r2SCAN+rVV10 run on monoclinic tetrafluorobenzene (C6H2F4) (P21/c, no. 14) finished: E_above_hull = 319 meV per atom, cohesive energy (E_coh) = 5.20 eV per atom, volumetric mass density = 1.96 g/cm³
r²SCAN run on Ag5In2 (C2/c) finished: maximum ρλ over the transport axes = 13.7 ×10⁻¹⁶ Ω m²
r²SCAN run on hexagonal MoCrP2 (P63/mmc, no. 194) finished: Mo 4d partial density of states at the Fermi level per eV per Mo atom = 0.42, Cr 3d partial density of states at the Fermi level per eV per Cr atom = 0.56, P 3p partial density of states at the Fermi level per eV per P atom = 0.093
r²SCAN run on Pt9CuSb2 (P4/mmm), 121Sb Mössbauer spectrum finished: Sb Mössbauer shift δ (w.r.t. InSb) = 0.39 mm/s, quadrupolar coupling constant at the Sb nucleus = -0.30 mm/s, principal EFG component V_zz at the Sb site = 0.68 ×10²¹ V/m², EFG asymmetry (Sb) = 0.00
r²SCAN run on rhombohedral CuNbF6 (R-3, no. 148) finished: calculated VBM–CBM gap = 0.92 eV
r²SCAN run on rhombohedral Ca3Nb4O12F2 (R-3m, no. 166) finished: E_g (r2SCAN, no SOC) = 3.20 eV
r²SCAN run on tetragonal Cu4Au5Ge (P4/mmm, no. 123) finished: plasma energy = 6.91 eV, square root of the mean-square Fermi velocity = 9.89 ×10⁵ m/s, ρλ = 10.7 ×10⁻¹⁶ Ω m², ω_p,min = 6.85 eV, largest principal value of ω_p = 7.05 eV, ρλ product along the best axis = 10.2 ×10⁻¹⁶ Ω m²
r²SCAN run on Cr2MnGa (Imm2) finished: Cr 3d partial density of states at the Fermi level per eV per Cr atom = 0.54, Mn 3d partial density of states at the Fermi level per eV per Mn atom = 0.33, Ga 4s partial density of states at the Fermi level per eV per Ga atom = 0.050, Ga 4p partial density of states at the Fermi level per eV per Ga atom = 0.24
r2SCAN+rVV10 run on C22H28N6O8Zn (P-1) finished: n(N 2p) per atom summed over filled states = 3.4, barycentre of the filled part of the N 2p band referenced to the valence band edge E_v = -4.52 eV, n(H 1s) per atom summed over filled states = 0.6, barycentre of the filled part of the H 1s band referenced to the valence band edge E_v = -5.88 eV, n(Zn 3d) per atom summed over filled states = 10, barycentre of the filled part of the Zn 3d band referenced to the valence band edge E_v = -3.93 eV
r²SCAN run on UWB4 (Pbam) finished: n(B 2p) per atom summed over filled states = 2.4, occupied B 2p band center relative to the Fermi level = -4.79 eV
r²SCAN run on trigonal Pt3Cu2Au (P-3m1, no. 164) finished: closest Pt–Cu contact distance = 2.62 Å, smallest gold–gold separation d_min = 2.76 Å
r²SCAN run on tetragonal Hf3Pt4Bi2Sb2 (I-42m, no. 121) finished: average net Bader charge per Hf atom = 1.82 e, average net Bader charge per Pt atom = -1.49 e, average net Bader charge per Bi atom = 0.00 e, average net Bader charge per Sb atom = 0.25 e